DFT results

amorphous InGaZnO4 with a low mass density of 4.75 g cm⁻³, H atom (of a hydroxyl; nearest O at 1.014 and 1.55 Å; its O has Ga at 1.85 Å (which has 4 O), Zn at 1.93 Å (4 O)) at interstitial H (charge -1; as a hydroxyl; nearest metals Ga at 2.3 Å, Zn at 2.5 Å, Ga at 2.7 Å, Ga at 2.8 Å and Zn at 3.0 Å) by DFT (r2SCAN) (remark: such values missed their lab check, which had only other elements; a learned potential made the glass; it may ionize in a larger cell; metals trap two of the electrons, and in HSE06 such forms are almost never as stable as charge +1; includes a lasting rearrangement of the glass) -> quadrupole coupling C_Q of ²H 0.161 MHz, field-gradient asymmetry η 0.19